| formula | system | functional | remark | electron affinity [eV] |
|---|---|---|---|---|
| HfTiS4 | sheet | hybrid DFT (HSE06) | - | 5.3 |
| MoS2 | sheet | DFT (PBEsol) | - | 4.2 |
| In4Se3S | sheet, in-plane εxx = εyy = +2.4% | SCAN | doubtful | 4.6 |
| AlNbAs2Br2 | sheet, in-plane εxx = εyy = -1.6% | DFT (PBE) | doubtful | 4.9 |
| InGa5Te5Se | sheet, +0.75% biaxial strain in its plane | DFT (r2SCAN) | doubtful | 4.0 |
| In4Te2SeS | sheet | DFT (PBEsol) | - | 4.1 |
| Mo2SeTe3 | sheet | HSE06@PBE | doubtful | 3.5 |
| Al2BN3 | sheet, -1% biaxial strain in its plane | PBE+D3 | - | 1.5 |
| MgZnPI | sheet, in-plane uniaxial ε = +3%, ⊥ shortest lattice translation | PW91 | doubtful | 2.2 |
| GaSbSeTe2 | sheet | DFT (r2SCAN) | doubtful | 5.1 |
| BiSbSeTe2 | sheet, in-plane εxx = εyy = +4% | rSCAN | doubtful | 5.2 |
| PtZrTiS6 | sheet | DFT (PBE) | - | 5.2 |
| PdPtSe2S2 | sheet, uniaxially strained by +0.75% along a shortest lattice vector | HSE06@PBE | - | 3.9 |
| SnPbSSe | sheet, in-plane εxx = εyy = +2.25% | DFT (PBE) | doubtful | 3.0 |
| GeBi2Se2Te2 | sheet | rVV10 | doubtful | 5.8 |
| ZrSn2S6 | sheet | DFT (PBE) | - | 5.7 |
| BiSb3S6 | sheet | DFT-LDA | doubtful | 5.5 |
| HfSn3Se6S2 | sheet, in-plane εxx = εyy = +1.5% | DFT (r2SCAN) | - | 5.9 |
| AsSbSTe2 | sheet | DFT (PBE) | doubtful: the k-points may have missed a band edge, or a crossing of bands | 5.0 |
| WMoS4 | sheet | DFT (PBEsol) | - | 4.2 |
| Cu2WS4 | sheet, +1% biaxial strain in its plane | DFT (PBEsol) | - | 4.1 |
| CuCl2 | sheet, in-plane uniaxial ε = +3%, ⊥ shortest lattice translation | PBEsol+U | doubtful: it relaxed to a cell whose proportions differ from the given one's by over 8% | 6.0 |
| Sb2S3 | sheet | DFT (PBE) | - | 4.4 |
| Zn2NBr | sheet, -1% biaxial strain in its plane | DFT (PBE) | doubtful | 3.5 |
| WSe2 | sheet | rSCAN | - | 3.7 |
| PbSe | sheet, in-plane uniaxial ε = -1%, ⊥ shortest lattice translation | hybrid DFT (HSE06) | - | 3.0 |
| CdSeMoO6 | sheet, in-plane εxx = εyy = -3% | WC | - | 5.4 |
| BiSbS3 | sheet, in-plane εxx = εyy = -1.6% | HSE06@PBE | doubtful | 4.9 |
| HAlO2 | sheet, in-plane uniaxial ε = +2.4%, ⊥ shortest lattice translation | r²SCAN+D4 | - | 1.0 |
| CdSnCl6 | sheet | HSE06+D3(BJ) | - | 4.7 |
| Zr2SnPtS8 | sheet | hybrid DFT (HSE06) | - | 5.0 |
| NaSbSeTe | sheet | HSEsol | - | 4.4 |